Q: What does r²SCAN+U give for Mg₂MnF₆ in P4₂/mnm?
A: The absolute value of the nuclear quadrupole coupling constant of manganese is 21.5 MHz and the Mn NQR frequency ν_NQR (highest line) is 6.44 MHz.

Task: estimate the r²SCAN+rVV10 result for CsBiMgSe₃ in P2₁/m.
Answer: absolute value of the nuclear quadrupole coupling constant of bismuth 115 MHz, Bi NQR frequency ν_NQR (highest line) 19.1 MHz, Mg-site Vzz 0.74 ×10²¹ V/m², electric field gradient asymmetry η at the magnesium nucleus 0.43, absolute value of the nuclear quadrupole coupling constant of magnesium 3.57 MHz and Mg NQR frequency ν_NQR (highest line) 1.04 MHz

Q: What does r²SCAN give for ordered BaPd₂In₁.₅Ga₀.₅ in P4̄m2?
A: The absolute value of the nuclear quadrupole coupling constant of gallium is 12.7 MHz and the Ga NQR frequency ν_NQR (highest line) is 6.35 MHz.

Q: What does r²SCAN give for SrZn3Al2 in Cmcm?
A: The absolute value of the nuclear quadrupole coupling constant of aluminum is 3.38 MHz and the Al NQR frequency ν_NQR (highest line) is 1.01 MHz.